Simulation summary

| compound | space group | theory | remark | mixing energy relative to MgLa2O4 and ZnLa2O4 in the I4/mmm structure [meV atom⁻¹] |
|---|---|---|---|---|
| MgZnLa4O8 | Cmmm | GGA-PBEsol | doubtful: the cell and its end members may not have kept one structure | -0.116 |